Task: estimate the DFT (PBEsol) result for a (100) slab of CaMgIn (P4/nmm, No. 129) (13.3 Å thick film) (remark: doubtful).
Answer: average DOS within approximately ±0.2 eV of the Fermi level 0.518 states/eV per atom

Q: What does HSE06 hybrid DFT give for a (100) slab of Cu₃In (I4/mmm, No. 139) (9.5 Å thick film)?
A: The average DOS within approximately ±0.2 eV of the Fermi level is 0.261 states/eV per atom.

Task: estimate the r2SCAN meta-GGA result for a (110) slab of Ta₅W (P4/mmm, No. 123) (4.6 Å thick film) (remark: doubtful).
Answer: average DOS within approximately ±0.2 eV of the Fermi level 1.230 states/eV per atom

Q: What does optB86b-vdW give for an isolated sheet of Mo₂SeTe₃ (Pm, No. 6) (layer count 3)?
A: The average DOS within approximately ±0.2 eV of the Fermi level is 0.295 states/eV per atom.

Task: estimate the HSE06 hybrid DFT result for ZrRuAl (P-62m).
Answer: average DOS within approximately ±0.2 eV of the Fermi level 0.582 states/eV per atom

Q: What does HSE06 hybrid DFT give for a (100) slab of HfPd₄In₃ (I4/mmm, No. 139) (11.6 Å thick film)?
A: The average DOS within approximately ±0.2 eV of the Fermi level is 0.350 states/eV per atom.

Q: What does DFT (PBEsol) give for a (100) slab of RhPd₂Cu₅ (I4/mmm, No. 139) (5.7 Å thick film)?
A: The average DOS within approximately ±0.2 eV of the Fermi level is 1.144 states/eV per atom.

Q: What does MS0 give for a (110) slab of AuCu₃ (Pmmm, No. 47) (8.6 Å thick film)?
A: The average DOS within approximately ±0.2 eV of the Fermi level is 0.324 states/eV per atom.

Q: What does r2SCAN meta-GGA give for a (110) slab of WFePt₂ (P4/mmm, No. 123) (5.8 Å thick film)?
A: The average DOS within approximately ±0.2 eV of the Fermi level is 0.744 states/eV per atom, the DOS spin polarization near E_F is -33.30 % and the maximum local spin moment is 3.408 μB.

Q: What does DFT (PBEsol) give for a (101̄0) slab of UPdGa (P6̄2m, No. 189) (11.7 Å thick film)?
A: The average DOS within approximately ±0.2 eV of the Fermi level is 1.987 states/eV per atom, the DOS spin polarization near E_F is 68.67 % and the maximum local spin moment is 2.311 μB.

Q: What does HSE03 give for a (101̄0) slab of Ta₂Fe₃Co (P6₃/mmc, No. 194) (8.1 Å thick film)?
A: The average DOS within approximately ±0.2 eV of the Fermi level is 0.603 states/eV per atom, the DOS spin polarization near E_F is -13.10 % and the maximum local spin moment is 3.329 μB.

Q: What does r2SCAN meta-GGA give for the (10-10) surface of ScNi2Sb (P63/mmc) (3.6 Å film)?
A: The average DOS within approximately ±0.2 eV of the Fermi level is 0.561 states/eV per atom.